DFT results

Q: What does HSE06 on r²SCAN geometries give for a Ga atom (bonded to 5 O; 3.61 Å from the defect) at an O vacancy (charge +2; the missing O was bonded to 2 Ga and 2 Zn; nearest metals Ga at 2.2 Å, Ga at 2.4 Å, Zn at 2.5 Å, Zn at 2.8 Å and Ga at 3.4 Å) in amorphous Ga-Zn oxide (Ga:Zn = 5:1) (remark: such values missed their lab check; a learned potential made the glass)?
A: The NQCC C_Q for Ga-71 is 18.8 MHz.

Q: What does HSE06 on r²SCAN geometries give for a Ga atom (bonded to 5 O; to 6 O without the defect; 2.95 Å from the defect) at interstitial H (charge -1; as a hydroxyl; nearest metals Ga at 2.3 Å, Ga at 2.5 Å, Ga at 2.7 Å, Ga at 2.8 Å and Ga at 3.0 Å) in amorphous form of Ga2O3 (remark: such values missed their lab check; a learned potential made the glass; metals trap two of the electrons; includes a lasting rearrangement of the glass)?
A: The NQCC C_Q for Ga-71 is 12.0 MHz.

Q: What does LAK on r²SCAN geometries give for a Ga atom (bonded to 5 O at 1.87 to 2.13 Å) in amorphous In-Ga-O with In:Ga = 1:5 (pristine structure from quench run 5) (remark: such values missed their lab check; a learned potential made the glass)?
A: The NQCC C_Q for Ga-71 is -11.8 MHz.

Q: What does DFT-r2SCAN give for a Ga atom (with a share of the trapped electrons; neighbours O at 1.83, 1.86 and 1.91 Å; nearest metal Ga at 2.63 Å; 1.59 Å from the defect) at an O vacancy (charge 0; the missing O was bonded to 3 Ga; nearest metals Ga at 1.4 Å, Ga at 1.6 Å, Ga at 2.0 Å, Zn at 3.4 Å and Ga at 3.5 Å) in amorphous Ga-Zn-O with Ga:Zn = 2:1 (remark: such values missed their lab check; a learned potential made the glass)?
A: The NQCC C_Q for Ga-71 is 14.4 MHz and the quadrupole asymmetry parameter η is 0.33.

Task: estimate the LAK on r²SCAN geometries result for a Ga atom (with a share of the trapped electrons; neighbours O at 1.87, 1.93 and 2.01 Å; nearest metal In at 2.56 Å; 3.28 Å from the defect) at interstitial H (charge -1; as a hydroxyl; nearest metals In at 2.4 Å, Ga at 2.5 Å, Ga at 2.7 Å, In at 2.8 Å and In at 2.8 Å) in amorphous mixed oxide of indium, gallium and zinc in the atomic proportions 1:4:1 (remark: such values missed their lab check; a learned potential made the glass; metals trap two of the electrons, and in HSE06 such forms are almost never as stable as charge +1; includes a lasting rearrangement of the glass).
Answer: NQCC C_Q for Ga-71 -32.2 MHz and quadrupole asymmetry parameter η 0.09

Task: estimate the LAK on r²SCAN geometries result for a Ga atom (bonded to 6 O at 1.93 to 2.12 Å) in amorphous In-Ga oxide (In:Ga = 1:2) (defect-free, quenched sample 3) (remark: such values missed their lab check; a learned potential made the glass).
Answer: NQCC C_Q for Ga-71 -13.1 MHz

Task: estimate the LAK on r²SCAN geometries result for a Ga atom (bonded to 4 O; 2.84 Å from the defect) at an O vacancy (charge +2; the missing O was bonded to 1 In and 2 Ga; nearest metals Ga at 2.2 Å, Ga at 2.3 Å, In at 2.5 Å, Ga at 2.8 Å and Ga at 3.6 Å) in amorphous In-Ga-O with In:Ga = 1:1 (remark: such values missed their lab check; a learned potential made the glass).
Answer: NQCC C_Q for Ga-71 8.0 MHz